{"formula": "O vacancy near the amorphous-Al₂O₃/bixbyite-In₂O₃(001) interface", "case": "0.1 Å into the bixbyite In2O3 from interface 2, at a site bonded to 1 Al + 2 In", "xc": "DFT-HSE06", "remark": "one site in one model; shallow levels aren't counted", "stable charge state across the band gap of bixbyite In₂O₃ [e]": 2}